Simulation summary

hexagonal La<sub>2</sub>O<sub>3</sub>, O<sub>i</sub>-Hf<sub>La</sub>, charge +2, spin 1/2, about C1 symmetry, nucleus: O with 1 Hf at 2.05 Å and 3 La at 2.43 to 3.03 Å, 2.43 Å from the atom with the most spin; r²SCAN on HSE06 geometries; ¹⁷O C<sub>Q</sub>: -4.94 MHz; spin-up minus spin-down electron count in the atom's Voronoi cell: 0.279 electrons
reaction Al(C2H5)(Cp)* → Al(C2H5)* + (Cp)* on Al-terminated NiAl(100); rev-vdW-DF2; r(Al···C) of the scissile bond in the transition structure: 2.42 Å; magnitude of the TS imaginary frequency with the slab atoms held fixed: 360 1/cm; net Bader charge of the adsorbate at the transition state: -2.12 e; ZPE difference between transition state and initial state: -0.03 eV
α-quartz SiO2(0001) with 9.7 geminal silanols per nm², ordered monolayer of the silanetriol C11H27NO3Si (O-H* + R-Si(OH)3 → O-Si(OH)2R* + H2O, R = 11-aminoundecyl), 4.87 molecules per nm², 1 per cell; optB88-vdW on rev-vdW-DF2 geometries (remark: this kind of calculation missed its lab check; such changes were mostly too negative; the silanes aren't cross-linked; includes a rearrangement of the surface); work function shift ΔΦ on coating (vacuum-level step, excluding band bending): -1.99 eV
ClF<sub>3</sub> on an otherwise clean Ni(111) surface, coverage 1.20 per nm², reacted: split into Cl (on Ni) and 3 × F (on Ni), 3 Cl-F bonds opened; rev-vdW-DF2 (remark: the same calculation in r2SCAN+rVV10 missed its lab check); energy change on reactive adsorption of the gas-phase molecule (negative if exothermic): -8.47 eV
a-HfO<sub>2</sub> with 6.7 surface OH sites per nm², band of the O-H stretch of hydrogen-bonded OH bonded to two Hf (one mode per cell) at the reacting site before the step O-H* + SiMe3(NMe2) → O-SiMe3* + HNMe2, A<sub>cell</sub> = 1.2 nm²; rev-vdW-DF2 (remark: one small patch, and a learned potential made the glass); mean internuclear distance r of the bonds taking part in the stretch: 0.993 Å
Fe_Ga near the a-Al<sub>2</sub>O<sub>3</sub>/a-InGa<sub>3</sub>Zn<sub>2</sub>O<sub>8</sub> interface, 0.4 Å into the amorphous InGa3Zn2O8 from interface 1, at a site bonded to 4 O, Fermi level at the VBM of amorphous InGa3Zn2O8, against bcc Fe and α-Ga; HSE (remark: one site in one model; includes a wider rearrangement of the stack; not converged with the cell's size; an unsure charge correction; a hybrid's energy for a metal is a doubtful reference; not checked against measurements); defect formation energy in charge state +3: -3.12 eV; defect formation energy in charge state +2: -2.34 eV; defect formation energy in charge state +1: -1.27 eV
amorphous In-Ga oxide (In:Ga = 1:2), Ga atom (bonded to 4 O; 3.72 Å from the defect) at an O vacancy (charge +2; the missing O was bonded to 1 In and 2 Ga; nearest metals Ga at 2.0 Å, Ga at 2.3 Å, In at 2.5 Å, Ga at 2.9 Å and Ga at 3.1 Å); r²SCAN (remark: not checked against measurements; a learned potential made the glass; without the cell's charged background, about 0.2 eV higher per unit of positive charge; with the core hole its sign may differ); initial-state ΔBE(Ga 1s) vs. the Ga mean in the defect-free film: 0.15 eV; initial-state contribution to the Ga 1s binding energy shift, referenced to the same atom with no defect present: 0.19 eV
alpha-MoTe<sub>2</sub>, Bi<sub>Mo</sub> defect; DD-RSH-CAM (remark: a charge may not be stable; this method missed its lab check on levels); ZPL energy for electron capture by the 0 charge state: 0.61 eV; relaxation energy for electron capture in charge state 0: 0.01 eV; luminescence peak if a centre of charge 0 captures an electron radiatively: 0.60 eV; FWHM at room temperature of the luminescence from electron capture by a centre of charge 0: 0.05 eV
a single Fe adatom at an A step (with a square microfacet) of Pt(111); transition-state theory on r²SCAN+rVV10 with PBEsol's prefactor (remark: this method missed its lab check on barriers; the slab's magnetism may be an artefact); k<sub>terrace</sub> per path for hopping (T = 25 °C): 1.3e+09 s⁻¹; k<sub>terrace</sub> per path for hopping (T = 100 °C): 6.3e+09 s⁻¹; k<sub>terrace</sub> per path for hopping (T = 250 °C): 3.8e+10 s⁻¹; k<sub>terrace</sub> per path for hopping (T = 400 °C): 1e+11 s⁻¹
Al<sub>8</sub>SbAs<sub>7</sub> (space group F-43m), Ge<sub>As</sub> defect, site 24g of an ordered alloy, 4 Al neighbours, ⟨d⟩ = 2.47 Å; HSE; Ge–Al nearest-neighbour bond length for charge 0: 2.45 Å; off-center distance of the Ge dopant, charge state 0: 0.10 Å; Ge–Al nearest-neighbour bond length for charge -1: 2.42 Å; off-center distance of the Ge dopant, charge state -1: 0.02 Å
periclase (MgO), Rh<sub>Mg</sub> defect, charge +2, spin 1/2, about D4h symmetry, nucleus: O with 6 Mg at 2.05 to 2.13 Å, 4.68 Å from the atom with the most spin, mean of 8 alike; DD-PBE0 on HSE06 geometries; isotropic hyperfine parameter a for ¹⁷O: -0.26 MHz; electron–nuclear dipolar coupling constant T for ¹⁷O (A∥ = A<sub>iso</sub> + 2T): -0.33 MHz; ¹⁷O C<sub>Q</sub>: -0.29 MHz; spin-up minus spin-down electron count in the atom's Voronoi cell: 0.001 electrons
Si dangling bond back-bonded to two Si and one O near the interface of the HfO<sub>2</sub>/SiO<sub>2</sub>/Si(001) stack, 0.5 Å into the Si from interface 4, the lower (001) face of Si against SiO2, total charge 0, reaction: Si-H + HF → Si-F + H2; r²SCAN+rVV10 (remark: one path at one site in one model; not checked against measurements); ΔE<sub>rxn</sub> (separated reactants → separated products): -1.40 eV
transition state for C diffusion into Ni/Si-terminated NiSi(010), cell axes b < a < c, 1.7 C per nm², between the most stable adsorption site and the most stable site within the top 2.15 Å; rev-vdW-DF2 (remark: the saddle leads to a state with a displaced host atom); vertical position of C above the clean surface's outermost atoms: -0.11 Å; shortest C–Si distance: 1.84 Å; shortest C–Ni distance: 1.90 Å; q<sub>Bader</sub>(C): -1.18 e
HfF<sub>4</sub>(100) slab, ligand transfer F* + Ti(NMe2)4 → NMe2* + TiF(NMe2)3, which hands NMe2 to a top Hf atom (originally bonded to 6 F), A = 1.52 nm² per surface cell; r²SCAN+rVV10; Bader charge on the reacting Hf atom in the transition state: 2.83 e; Bader charge on the reacting F atom in the transition state: -0.77 e; Bader charge on the reacting Ti atom in the transition state: 2.05 e; Bader charge on the reacting N atom in the transition state: -1.27 e
amorphous In-Ga mixed oxide with a molar In-to-Ga ratio of 1:1, In atom (bonded to 5 O and 1 H; to 5 O without the defect; 1.94 Å from the defect) at an O vacancy with one H 3.4 Å away (charge -1; as H on metal; the missing O was bonded to 3 In and 1 Ga; the metals nearest to the vacant site are In at 1.5 Å, In at 2.0 Å, Ga at 2.2 Å, In at 3.3 Å and Ga at 3.6 Å); r²SCAN (remark: such values missed their lab check, which had only other elements; a learned potential made the glass; metals trap two of the electrons, and in HSE06 such forms are almost never as stable as charge +1); ¹¹⁵In NMR quadrupolar coupling parameter C_Q: 332 MHz; η (EFG): 0.51
IrSi (space group Pnma), interstitial Br, another low site, Br takes a site of Si and pushes that atom out, Br next to 6 Ir and 2 Si, host Si displaced off the lattice sites, 0.14 Å from the nearest ideal Si site; r²SCAN; Br Bader charge: -0.16 e; QTAIM atomic basin volume of Br: 17.3 Å^3
alpha-Ge, Hg<sub>Ge</sub> defect, at the measured lattice, charge 0, spin 1, about C3v symmetry, nucleus: Ge with 3 Ge at 2.43 Å and 1 Hg at 2.50 Å, 2.5 Å from the atom with the most spin; HSE (remark: the ground state is unsure; probably depends on the cell's size; sensitive to the k-mesh; rough, as it's sensitive to the k-mesh; the isotropic part lacks core polarization); ⁷³Ge hyperfine principal value A<sub>1</sub> (ordered by increasing magnitude): 5.55 MHz; ⁷³Ge A-tensor principal component (second largest in magnitude): 5.55 MHz; largest-magnitude principal value of the ⁷³Ge hyperfine tensor: 6.28 MHz
reaction Rh(acac)(cod)(g) + 67/4 O2(g) → Rh(s) + 13 CO2(g) + 19/2 H2O(g), acac: acetylacetonate, cod: 1,5-cyclooctadiene; r²SCAN+rVV10//rev-vdW-DF2 (remark: this method missed its lab check, putting depositions too far uphill); electronic energy change of the reaction, ΔE: -68.15 eV; reaction Gibbs energy at 200 °C with all gaseous species at partial pressures of 1 bar: -70.98 eV; reaction Gibbs energy at 300 °C with all gaseous species at partial pressures of 1 bar: -71.63 eV; reaction Gibbs energy at 400 °C with all gaseous species at partial pressures of 1 bar: -72.29 eV
amorphous Ga-Zn oxide (Ga:Zn = 1:5), O atom (bonded to 1 Ga and 2 Zn; 2.79 Å from the defect) at an O vacancy holding one H (charge -1; as H on metal; the missing O was bonded to 4 Zn; nearest metals Zn at 1.6 Å, Zn at 1.8 Å, Zn at 1.8 Å, Zn at 2.5 Å and Zn at 3.4 Å); r²SCAN (remark: such values missed their lab check; a learned potential made the glass; metals trap two of the electrons, and in HSE06 such forms are almost never as stable as charge +1); ¹⁷O NMR quadrupolar coupling parameter C_Q: 4.78 MHz; η (EFG): 0.74
Si-terminated ZrSi<sub>2</sub>(021) slab with Mg substituted at one Si site 5.6 Å below the surface, b > a > c; rev-vdW-DF2 (remark: this method missed its lab check on pure metals); substitutional energy of Mg at the Si site (μ_Mg and μ_Si from the pure solids): 1.48 eV
pristine (0001) facet of β-phase Si<sub>3</sub>N<sub>4</sub>, intact adsorbed TaCl5, surface concentration Γ = 0.67 nm⁻²; r²SCAN on r²SCAN+rVV10 geometries (remark: the surface is metastable, as it has a lower form; partly dissociated, with a bond stretched by over 18%); vacuum level (VL) shift due to the adsorbate, referenced to the adsorbate-free surface: -0.45 eV
amorphous form of Ga<sub>2</sub>O<sub>3</sub>, O atom (bonded to 3 Ga; 3.05 Å from the defect) at interstitial H (charge -1; as H on metal; nearest metals Ga at 1.6 Å, Ga at 1.8 Å, Ga at 2.8 Å, Ga at 2.9 Å and Ga at 3.0 Å); HSE06 on r²SCAN geometries (remark: such values missed their lab check; a learned potential made the glass; usually not the lowest form at this charge); ¹⁷O NMR quadrupolar coupling parameter C_Q: 5.89 MHz
Si2N2O (space group Cmc21), Cr on Si's site, charge +1, spin 1/2, about C1 symmetry, nucleus: Si with 1 O at 1.61 Å and 3 N at 1.71 to 1.76 Å, 3.07 Å from the atom with the most spin; PBEsol on HSE06 geometries; spin-up minus spin-down electron count in the atom's Voronoi cell: 0.005 electrons
SiH<sub>3</sub>Cl adsorbed on Ni-terminated δ-Ni<sub>2</sub>Si(100) (axes b < a < c) precovered with 2.9 CH<sub>2</sub>CHCH<sub>2</sub> per nm², lateral cell area: 1.05 nm²; r²SCAN+rVV10//rev-vdW-DF2 (remark: the same calculation in rev-vdW-DF2 missed its lab check on clean surfaces; the layer rearranges into a higher form than its reference, and a lower one may exist); adsorbate binding energy (negative = attractive): -1.17 eV